When the reaction N-H* + Mo(NMe2)4 → N-Mo(NMe2)3* + HNMe2 (Mo(NMe2)4 = tetrakis(dimethylamido)molybdenum) on amorphous Si3N4 with surface densities of 4.3 NH2 and 4.3 NH per nm² (1.16 nm² cell) is calculated with r2SCAN+rVV10 (remark: one patch of a glass that a learned potential made; the slab has a lower form), the atoms-in-molecules (AIM) charge of the reacting H atom at the transition state is 0.48 e and the atoms-in-molecules (AIM) charge of the reacting Mo atom at the transition state is 1.88 e.
We ran binary-encounter-Bethe (BEB) theory on Hartree-Fock orbitals with an ωB97M-V threshold on gaseous Co(SiCl3)(CO)3 (name: tricarbonyl(trichlorosilyl)cobalt) (remark: not checked against measurements; its ionization threshold is unsure; Hartree-Fock's electronic state may differ from DFT's) and found that its σ_ion (total, electron impact, 70 eV) is 20.5 Å², its σ_ion (total, electron impact, 100 eV) is 20.7 Å², its σ_ion (total, electron impact, 200 eV) is 17.6 Å², its σ_ion (total, electron impact, 500 eV) is 11.0 Å² and its σ_ion (total, electron impact, 1000 eV) is 6.83 Å².
When the reaction RuCl4(g) + Si2H6(g) → Ru(s) + 2 SiCl2(g) + 3 H2(g) is calculated with CCSD(T) with measured sublimation enthalpies, the change in enthalpy on reaction, ΔH, at 298 K is -3.15 eV.
When gaseous BMe(OtBu)⁺ (singlet, cation of: (tert-butoxo)(methyl)boron) is calculated with ωB97X-D3(BJ), the B–C distance (center to ligand) is 1.512 angstrom, the B–O interatomic distance is 1.219 angstrom and the ∠C–B–O is 180 °.
We ran r2SCAN+rVV10//rev-vdW-DF2 on the reaction Ta(NH3)Br5* → Ta(NH2)Br5* + H* on N-terminated ε-TaN(10-11) (remark: this method puts whole depositions too far uphill) and found that its reaction energy at infinite separation of the adsorbed species is -1.52 eV.
We ran PBEsol on r2SCAN geometries on the N primary knock-on atom (PKA) in aluminum nitride (AlN) (P63mc) (wurtzite structure, bonded to 4 Al, 192-atom cell at 0 K, kicked along [-0.37 1 -0.63 0.32], 20° from pointing at a bonded neighbour, on a line that passes 0.7 Å from the Al atom 1.8 Å ahead, one trajectory after a recoil of 39.1 eV) (remark: not checked against measurements) and found that its max. PE over trajectory frames (perfect lattice taken as zero) is 28.28 eV.
When the band of the Si-Si stretch of Si bonded to two Cl and two Si (mixed with the symmetric Si-Cl stretch of Cl bonded to Si; the higher in wavenumber of 2 such; one mode per cell) at the reacting site after the step SiCl2(g) → SiCl2* (at the two atoms of one dimer (bare Si and bare Si)) on (2×1) reconstruction of clean Si(001) (2.4 nm² cell) is calculated with r2SCAN+rVV10 (remark: the product may have lower forms), the average length of the bonds undergoing the stretching vibration is 2.315 angstrom, the Cartesian force constant of the bonded pair projected onto the bond axis is 8.8 eV/Å² and the participation of the named motion in the band is 49 %.
When the vanadium–xenon neutral-atom pair in isolation (lowest electronic state found, the interaction energy over the bare nuclei's repulsion) is calculated with scalar-relativistic r2SCAN (remark: not checked against measurements; r2SCAN's free V atom has a configuration that isn't the lowest in CCSD(T)), the screening function Φ(R = 1 Å) is 0.0102, the screening function Φ(R = 1.1 Å) is 0.00744, the screening function Φ(R = 1.2 Å) is 0.00549, the screening function Φ(R = 1.3 Å) is 0.00406, the screening function Φ(R = 1.4 Å) is 0.00302 and the screening function Φ(R = 1.5 Å) is 0.00225.
We ran CCSD(T)//ωB97X-D3(BJ) on gaseous InMe(NEtMe) (name: (ethylmethylamido)(methyl)indium) (remark: not checked against measurements) and found that its vertical ionization energy is 7.05 eV, its ionization energy (adiabatic) is 5.92 eV, its vertical electron affinity is 1.14 eV, its adiabatic electron affinity (EA_a) is 1.66 eV and its negative-ion vertical detachment energy is 1.92 eV.
We ran r2SCAN+rVV10 on the polar o-phase of Hf0.5Zr0.5O2 (Pca2₁) ((111) film at +1% biaxial strain, one quasi-random Hf16Zr16O64 cell, uniform polarization reversal with oxygen crossing the cation planes, through Pbcm) (remark: not checked against measurements) and found that its energy barrier for polarization reversal is 158.7 meV per formula unit, its P_s = ΔP/2 along the c axis is 68.7 μC cm⁻² and its out-of-plane spontaneous polarisation is 39.6 μC cm⁻².
We ran scalar-relativistic CCSD(T) on the argon–strontium neutral-atom pair in isolation (lowest electronic state found, head-on collision, by centre-of-mass energy) (remark: not checked against measurements; less sure, as one determinant describes the pair poorly) and found that its apsis of the collision at 100 eV is 1.096 angstrom.
When the reaction O-H* + Hf(MeCp)2Me(OMe) → O-Hf(MeCp)2Me* + MeOH (Hf(MeCp)2Me(OMe) = methoxo(methyl)bis(methylcyclopentadienyl)hafnium) at a full inhibitor layer of (dimethylamino)trimethylsilane (bound by SiMe3(NMe2) + H* → SiC3H9* + C2H7N; 2.8 per nm²) on amorphous SiO2 surface with an OH density of 4.1 nm⁻² (1.45 nm² cell, gas at 10 Pa) is calculated with transition-state theory on HSE06-D3(BJ)//r2SCAN+rVV10 (remark: not checked against measurements; a higher saddle may lie on the way; one patch of a glass that a learned potential made; the slab has a lower form; with estimated vibrations), the E_a(from adsorbed state, 250 °C) in the Arrhenius rate law is 3.27 eV, the log10 of the forward rate constant from the adsorbed state (s⁻¹) at 250 °C is -21.4 and the log10 of the reactive sticking probability at 250 °C is -33.7.
When Sb in place of one Ir atom 2.2 Å below the stepped Ir(211) surface is calculated with rev-vdW-DF2 (remark: this method missed its lab check on pure metals), the ΔE for host + SbH3(g) → host with Sb in place of one Ir + 3/2 H2(g) + Ir(s) is -0.42 eV and the segregation energy relative to the equivalent site 4.6 Å below the surface (negative if this site is favored) is -0.40 eV.
When HfCl4 adsorbed on a full inhibitor layer of acetylacetone (enol) (bound by Hacac → C5H7O2* + ½ H2; 3.3 per nm²) on bare Mo(110) (1.54 nm² cell) is calculated with transition-state theory on r2SCAN+rVV10 (remark: not checked against measurements; with estimated vibrations), the activation energy for molecular desorption from the Arrhenius equation at 250 °C is 0.39 eV, the log10 of the pre-exponential for desorption of the adsorbed molecule without reaction, in s⁻¹, at 250 °C is 16.5, the lg(k_des/s⁻¹), molecular desorption, T = 150 °C is 11.8 and the lg(k_des/s⁻¹), molecular desorption, T = 250 °C is 12.7.
We ran HSE06 on r2SCAN+rVV10 geometries on the 180° polarization domain wall on (31-40) in wurtzite-structure MgTe (an IDB* with a kink every 3½ cells, whose step moves those kinks, at +3% biaxial strain across the polar axis) (remark: not checked against measurements; small changes of the gap are unreliable) and found that its calculated band gap (of a single domain, on the supercell's k-mesh) is 2.9 eV, its calculated band gap (with the walls, on the supercell's k-mesh) is 2.9 eV, its ΔE_v (relative to single domain) is 0.04 eV and its conduction band edge relative to a single domain's is 0.01 eV.
When the second transition structure along the aqueous reaction pathway for F⁻-mediated Ge–O scission in GeO2 modeled as a Ge(OGeH3)(OH)2-OGeH3 cluster (3 further explicit waters, etchant at 1 mol/L, associative path; at this point: Ge-O breaks and 2 H transfers) is calculated with B3LYP-D4/C-PCM, the germanium–oxygen separation along the bond to the leaving group is 2.068 angstrom and the imaginary-mode frequency ν_i (magnitude) is 908 cm⁻¹.
We ran r2SCAN+rVV10 on potassium adatom on freestanding polycrystalline-type graphene with a 21.8° tilt grain boundary of pentagon-heptagon (5-7) dislocations (remark: this method missed its lab check) and found that its maximum binding energy over all sites, relative to the free atom (positive = bound) is 1.93 eV, its energy of the transition state for crossing the sheet, with the free atom as zero is 11.83 eV, its energy relative to bulk K at its deepest site is -1.01 eV, its transition-state energy of through-layer migration, bulk potassium as reference is 12.75 eV, its most favourable site energy, adatom on the perfect sheet taken as zero is -0.47 eV and its ΔE_TS for passing through the sheet (ref. adatom on pristine sheet) is 13.29 eV.
We ran r2SCAN-D4//ωB97X-D3(BJ) on gaseous CoBr(CO)3 (name: bromotricarbonylcobalt) (remark: not checked against measurements) and found that its negative-ion vertical detachment energy is 2.74 eV.
When the C-H pair (C_Si–H_i) in 4H-silicon carbide (4H polytype, charge 0, spin 1/2, on the hexagonal site of Si, about Cs symmetry) is calculated with HSE06, the total carbon spin population is 0.71 electrons, the total hydrogen spin population is 0.05 electrons and the total silicon spin population is 0.23 electrons.
When the reaction AlH2(Cp)* → AlH(Cp)* + H* on Al/Ni-terminated NiAl(110) is calculated with RPBE//rev-vdW-DF2 (remark: this method puts whole depositions too far uphill), the reaction energy at infinite separation of the adsorbed species is -0.04 eV.
When a Ge-for-Zn substitution (GeZn) in indium gallium zinc oxide (ZnInGaO4) (R3m) (ordered model, charge +2, no free-carrier scattering, 1e20 defects/cm³) is calculated with PBEsol (partly with r2SCAN force constants) + T-matrix and Boltzmann transport (remark: the same calculation in r2SCAN missed its lab check on dopants that give free carriers; the real, disordered material conducts heat much less well), the mean rate of pure mass-difference scattering of phonons by defects at 0.5 THz is 6.9e-05 ns⁻¹, the mean rate of pure mass-difference scattering of phonons by defects at 1 THz is 0.0012 ns⁻¹, the mean rate of pure mass-difference scattering of phonons by defects at 1.5 THz is 0.0071 ns⁻¹, the mean rate of pure mass-difference scattering of phonons by defects at 2 THz is 0.036 ns⁻¹, the mean rate of pure mass-difference scattering of phonons by defects at 3 THz is 0.69 ns⁻¹ and the mean rate of pure mass-difference scattering of phonons by defects at 4 THz is 2.2 ns⁻¹.
We ran r2SCAN on a Zn atom (neighbours O at 1.92, 1.95 and 1.98 Å; H at 1.63 Å; nearest metal Zn at 2.82 Å; 1.63 Å from the defect) at an O vacancy holding two H (charge +1; as two H on metals; the missing O was bonded to 1 In and 3 Zn; nearest metals Zn at 1.9 Å, Zn at 2.1 Å, Zn at 2.2 Å, In at 2.4 Å and Zn at 3.0 Å) in amorphous In-Zn-O with In:Zn = 1:3 (remark: a learned potential made the glass; the structure isn't a minimum in HSE06; the isotropic part lacks core polarization; this form is never the stable one in HSE06) and found that its isotropic ⁶⁷Zn hyperfine coupling constant is 27.4 MHz, its ⁶⁷Zn hyperfine principal value (smallest in magnitude) is 20.4 MHz, its zinc-67 principal hyperfine parameter A of intermediate magnitude is 24.4 MHz and its zinc-67 principal hyperfine parameter A of largest magnitude is 37.5 MHz.
When a Zn atom (bonded to 4 O; 3.82 Å from the defect) at an O vacancy (charge +2; the missing O was bonded to 4 Zn; nearest metals Zn at 2.3 Å, Zn at 2.7 Å, Zn at 2.8 Å, Zn at 3.4 Å and Zn at 3.7 Å) in amorphous Ga-Zn oxide (Ga:Zn = 1:5) is calculated with r2SCAN (remark: not checked against measurements; a learned potential made the glass; without the cell's charged background, about 0.2 eV higher per unit of positive charge; with the core hole its sign may differ), the Zn 1s BE shift (initial state only) vs. mean Zn BE of the defect-free film is -0.25 eV and the defect-induced initial-state shift in the Zn 1s binding energy of the same atom is 0.28 eV.
When the reaction Co(EtCp)* + H* → Co* + EtCpH* on Co(0001) (EtCpH: 1-ethylcyclopentadiene) is calculated with harmonic transition-state theory on RPBE//rev-vdW-DF2 (remark: only an estimate, as no saddle converged), the log10 k_fwd (s⁻¹ per site, unit coverages) at 200 °C is -18.2, the log10 k_fwd (s⁻¹ per site, unit coverages) at 300 °C is -12.9, the log10 k_fwd (s⁻¹ per site, unit coverages) at 400 °C is -9.2 and the base-10 logarithm of the per-site reverse rate constant in s⁻¹ at 300 °C and unit coverages is 0.0.